{"compound": "amorphous In-Ga oxide (In:Ga = 1:5)", "system": "O atom (neighbours Ga at 1.89 Å (which has 4 O), Ga at 1.92 Å (4 O), Ga at 1.94 Å (4 O)), defect-free, quenched sample 4, 1 eV broadening, energy scale calibrated to ZnO's measured peak", "method": "r²SCAN with half a core hole", "remark": "not checked against measurements; a learned potential made the glass", "cross section at the 1st of 2 maxima in the O K-edge NEXAFS spectrum [Mb]": 1.22, "O K-edge XANES peak height (absolute cross section, 2nd of 2 peaks) [Mb]": 1.09}
{"compound": "formation of Al(N(CH3)2)3Cl* and NiCl* from Al(N(CH3)2)3* and NiCl2* on the Al termination of NiAl(100)", "method": "optB88-vdW//rev-vdW-DF2", "remark": "the same calculation in rev-vdW-DF2 missed its lab check; close to its periodic image, so may depend on the cell's size", "E_TS − E_IS, with the reactants adsorbed separately as the initial state [eV]": 0.94}
{"compound": "SiF3-C2H5 cluster (modelling a low-k film, as deposited or after a plasma) undergoing H3O⁺-assisted hydrolysis of its Si-C bond in water", "system": "extra explicit waters: 3, etchant: 1 M, mechanism: associative", "method": "DLPNO-CCSD(T)/CBS//B3LYP-D4 plus ωB97M-V/SMD solvation", "remark": "this method missed its lab check; the change with temperature is unreliable; probably too high, as the hydronium must stay beside the bond", "log10 of the pseudo-first-order Eyring rate constant per bond in s⁻¹ at 80 °C and 1 mol/L etchant": -17.8, "log10 of the pseudo-first-order Eyring rate constant per bond in s⁻¹ at 160 °C and 1 mol/L etchant": -14.2}
{"compound": "Ru(CO)4* → Ru(CO)3* + CO* on Al-terminated RuAl(100) with 5.6 CH3 nm⁻² preadsorbed", "system": "A = 1.07 nm²", "method": "r²SCAN+rVV10//rev-vdW-DF2", "remark": "the same calculation in rev-vdW-DF2 missed its lab check on clean surfaces' barriers; the layer rearranges into a higher form than its reference, and a lower one may exist", "reaction barrier measured from the adsorbed reactant [eV]": 0.10, "transition-state energy relative to the gas-phase reactant [eV]": -2.04, "change in apparent activation energy relative to the clean surface, both measured from the gas phase [eV]": 1.11}
{"compound": "a-In-Ga-O (cation ratio In:Ga = 1:1)", "system": "In atom (neighbours O at 2.13, 2.15, 2.18 and 2.31 Å; H at 1.78 Å; nearest metal Ga at 3.18 Å; 1.78 Å from the defect) at an O vacancy holding one H (charge -1; as H on metal; the missing O was bonded to 2 In and 2 Ga; nearest metals Ga at 2.3 Å, In at 2.3 Å, Ga at 2.5 Å, In at 2.7 Å and Ga at 2.8 Å)", "method": "r2SCAN meta-GGA", "remark": "not checked against measurements; a learned potential made the glass; it may ionize in a larger cell; metals trap two of the electrons, and in HSE06 such forms are almost never as stable as charge +1; without the cell's charged background, about 0.2 eV higher per unit of positive charge; with the core hole its sign may differ", "In 1s binding energy shift without final-state effects, relative to the In average in the defect-free film [eV]": 0.12, "initial-state ΔBE(In 1s) vs. the same atom without the defect [eV]": -0.24}
{"compound": "thermal ALD of CuAl on Al/Cu-terminated η2-CuAl(001) (axes b < c < a) from [Cu(Me-amd)]2, then Al(CH3)3", "system": "doses: 10 Pa for 2 s then 100 Pa for 10 s, with 5 s purges, Me-amd: N,N'-dimethylacetamidinate", "method": "a mean-field microkinetic model on optB88-vdW//rev-vdW-DF2 (worse than guessing on published processes)", "remark": "this model missed its lab check; growth from the precursor alone may be false; the precursor already loosens a ligand as it lands; the model has no sink for the precursor's carbon, so any that stays limits growth; saturation is unsure, as dense layers rebuild the surface; self-limited growth, off the film's composition, with solid C favoured; not yet steady", "net GPC (Al, 200 °C) [atoms/nm²]": 0.00, "net GPC (Cu, 200 °C) [atoms/nm²]": 2.1}
{"compound": "B diffusion in bulk Ir", "method": "DFT (PBEsol)", "remark": "the same calculation in r2SCAN missed its lab check", "relative energy of substitutional B, referenced to the most stable B state there [eV]": 0.79, "interstitial B energy relative to the most stable B site there [eV]": 0.00}
{"compound": "thermal (non-plasma) ALD of TiSi2 on the Si/Ti-terminated C54-TiSi2(131) surface (lattice axes a < b < c), TiF4 first, then SiH3N(CH3)2", "system": "doses: 10 Pa for 2 s then 100 Pa for 10 s, with 5 s purges", "method": "a mean-field microkinetic model on r²SCAN+rVV10//rev-vdW-DF2 (worse than guessing on published processes)", "remark": "this model missed its lab check; some by-products' volatility is assumed; saturation is unsure, as dense layers rebuild the surface; no growth of TiSi2, with solid C favoured; that may be false, as this functional puts deposition too far uphill; the outcome rests on a by-product's vapour pressure, which is very unsure", "net GPC (Si, 400 °C) [atoms/nm²]": 0.00, "net GPC (Ti, 400 °C) [atoms/nm²]": 0.00}
{"compound": "B-O bond breaking in the BSG model anion [BF3-OSiH3]⁻ by water in aqueous solution", "system": "direct mechanism in pure water, no adduct, 3 extra explicit H2O", "method": "ωB97M-V/SMD//B3LYP-D4", "remark": "this method missed its lab check", "E_el(reactant complex) − E_el(separated reactants) [kJ mol⁻¹]": -33.8, "electronic energy of the transition state relative to the separated reactants (B-O forms and B-O breaks) [kJ/mol]": 126.5, "relative electronic energy of the product complex (separated reactants set to zero) [kJ mol⁻¹]": -20.7}
{"compound": "monoclinic HfO2", "system": "yttrium-copper pair (Y_Hf–Cu_i), charge -1, spin 1/2, about C1 symmetry, nucleus: O with 1 Cu at 1.97 Å and 3 Hf at 2.12 to 2.16 Å, 1.97 Å from the atom with the most spin", "method": "DD-PBE0 on HSE06 geometries", "remark": "this charge is never the stable one", "¹⁷O isotropic hyperfine coupling constant [MHz]": -29.9, "anisotropic ¹⁷O hyperfine coupling constant b (A∥ = a + 2b) [MHz]": -12.1, "eQV_zz/h at the ¹⁷O nucleus [MHz]": -1.67, "atomic spin population (Voronoi partitioning) [electrons]": 0.073}
{"compound": "theta-Al2O3", "system": "magnesium-nitrogen pair (MgAl–NO), global-minimum configuration found for each charge state", "method": "DD-r²SCAN", "remark": "the pair may not be bound; the supercell may bias an open shell's anisotropy; not checked against measurements", "change in formation energy per unit tensile biaxial strain in the (001) plane for charge state -1 with the Fermi level at the valence band maximum [meV/%]": -201, "∂E_form/∂ε for [100] uniaxial loading with free lateral relaxation, tensile strain positive, charge -1, Fermi energy at the VBM [meV/%]": -44}
{"compound": "reaction Hf(N(CH3)2)2Cp(NH)* + H* → Hf(N(CH3)2)Cp(NH)* + HN(CH3)2* on Hf/N-terminated HfN(100)", "method": "optB88-vdW//rev-vdW-DF2", "remark": "the same calculation in rev-vdW-DF2 missed its lab check; the barrier may be far too high, as the path may not begin at the reactant's lowest pose", "E_TS − E_IS, with the reactants adsorbed separately as the initial state [eV]": 2.05}
{"compound": "the gas-phase dissociative electron attachment e⁻ + Sb(NHMe)3 → Sb(NHMe)2 + NHMe⁻", "method": "CCSD(T)//ωB97X-D3(BJ)", "remark": "not checked against measurements", "thermochemical threshold at 0 K [eV]": 2.24}
{"compound": "cubic NiSi2", "space_group": "Fm-3m, no. 225", "system": "Al on Si's site near Si on Ni's site", "method": "r2SCAN meta-GGA", "remark": "the real crystal may never be dilute in its defects", "displacement of the Al atom from the nearest ideal Si lattice site [Å]": 0.07}
{"compound": "S diffusion along the (11-21)[1-100] symmetric tilt grain boundary in hcp Ru", "method": "RPBE", "remark": "the same calculation in r2SCAN missed its lab check", "relative energy of substitutional S, referenced to the most stable S state there [eV]": 0.00, "substitutional sulfur–ruthenium vacancy pair energy relative to the most stable sulfur state there [eV]": 1.17, "energy penalty for S as an interstitial or interstitialcy relative to its most stable state there [eV]": 1.92}
{"compound": "bare NiO(100)", "system": "etch step CH2F2(g) → CH2F (on 1 Ni and 1 O) + F (on 1 Ni) (CH2F2 breaking its C-F bond), 1.38 nm² cell", "method": "RPBE//r²SCAN+rVV10", "remark": "not checked against measurements; no Hubbard U", "adsorption energy of the reactant in the initial state, negative when bound [eV]": 0.28, "reaction energy from the separated reactants to the product [eV]": 0.45}
{"compound": "reaction H2O* → OH* + H* on Mo(110) with 1.1 toluene per nm² preadsorbed", "system": "A = 1.75 nm²", "method": "optB88-vdW//rev-vdW-DF2", "remark": "the same calculation in rev-vdW-DF2 missed its lab check on clean surfaces' barriers", "reaction barrier measured from the adsorbed reactant [eV]": 0.42, "E_a of the reverse step, with the products adsorbed apart as the reference [eV]": 1.87}
{"compound": "amorphous phase of In-Ga-Zn-O with 1:4:1 cation stoichiometry", "system": "Ga atom (bonded to 5 O at 1.87 to 2.09 Å), quenched structure 5, no defects", "method": "HSE06 on r²SCAN geometries", "remark": "such values missed their lab check; a learned potential made the glass", "quadrupole interaction constant C_Q of the ⁷¹Ga nucleus [MHz]": -26.2}
{"compound": "polar Pca2₁ phase of Hf0.5Zr0.5O2 with 3.12 cat.% Zn and compensating vacancies on 1.56% of O sites", "system": "on a (001) polar-phase template at 0% epitaxial strain, in its own energetically favored orientation, one Zr16Hf15ZnO63 quasirandom configuration", "method": "r²SCAN+rVV10", "volume per cation site [Å3]": 33.52, "average biaxial film stress σ_f (compressive negative) [GPa]": 0.0}
{"compound": "a-Ga-Zn-O (cation ratio Ga:Zn = 1:2)", "system": "O atom (bonded to 4 Zn; 3.84 Å from the defect) at an O vacancy with one H 3.8 Å away (charge -1; as H on metal; the missing O was bonded to 2 Ga and 1 Zn; the metals nearest to the vacant site are Zn at 1.7 Å, Ga at 1.8 Å, Zn at 2.1 Å, Zn at 2.4 Å and Zn at 2.8 Å)", "method": "HSE06 on r²SCAN geometries", "remark": "such values missed their lab check; a learned potential made the glass; metals trap two of the electrons, and in HSE06 such forms are almost never as stable as charge +1", "C_Q(¹⁷O) [MHz]": -2.03}
{"compound": "reaction Co(iPr-amd)2* → Co(iPr-amd)* + iPr-amd* on Co/Si-terminated CoSi(100)", "system": "iPr-amd: N,N'-diisopropylacetamidinate", "method": "harmonic transition-state theory on r²SCAN+rVV10//rev-vdW-DF2", "remark": "the same calculation in rev-vdW-DF2 missed its lab check on barriers; the energy of spin polarization is rev-vdW-DF2's; close to its periodic image, so may depend on the cell's size; may be bound too weakly, as this method favours another spin; no saddle was found on the path; the slab's lower magnetic state isn't used", "log10 of the reverse rate constant in s⁻¹ at 300 °C, per site at unit coverages": 4.6, "log₁₀ of the surface reaction probability per collision from the gas phase at 300 °C": 0.0}
{"compound": "bixbyite In2O3", "space_group": "Ia-3, no. 206", "system": "boron at the indium position (BIn), In site of C2 symmetry, charge state +3, 1 unpaired electrons, B displaced off the site, carrier scattering excluded, 1×10^20 cm^-3 defects", "method": "r²SCAN + T-matrix and Boltzmann transport", "remark": "this method missed its lab check on dopants that give free carriers; the defect's scattering is probably a little low; leaves out scattering by the defect's spin or reorientation", "mean phonon scattering rate at 0.5 THz due solely to defect-induced IFC changes [ns⁻¹]": 0.15, "mean phonon scattering rate at 1 THz due solely to defect-induced IFC changes [ns⁻¹]": 2.7, "mean phonon scattering rate at 1.5 THz due solely to defect-induced IFC changes [ns⁻¹]": 18, "mean phonon scattering rate at 2 THz due solely to defect-induced IFC changes [ns⁻¹]": 71, "mean phonon scattering rate at 3 THz due solely to defect-induced IFC changes [ns⁻¹]": 150, "mean phonon scattering rate at 4 THz due solely to defect-induced IFC changes [ns⁻¹]": 130}
{"compound": "Mg atom inserted into amorphous TiB2", "system": "largest interstitial voids as initial sites, relaxed, arithmetic mean over sites", "method": "r2SCAN meta-GGA", "remark": "this method missed its lab check; a learned potential made the glass; the glass settled further at some sites; other atoms move most in some hops; single hops understate the barrier to diffusion", "lowest single-hop migration barrier [eV]": 4.02}
{"compound": "O_i near the SiO2/4H-SiC interface, polar (0001) and (000-1) faces", "system": "2.2 Å into the 4H-SiC from interface 2, the C face, (000-1), of 4H-SiC against SiO2, bonded to 3 Si at charge +2, bonded to 1 C + 2 Si at charge -2", "method": "HISS", "remark": "one site in one model; includes a wider rearrangement of the stack; involves a charge that breaks a bond of the interface's own; the defect moves or rebonds away from this site; its depth differs with its charge; the same calculation in HSE06 missed its lab check", "effective U for charge state +1 [eV]": 0.94, "effective U for charge state 0 [eV]": 1.27}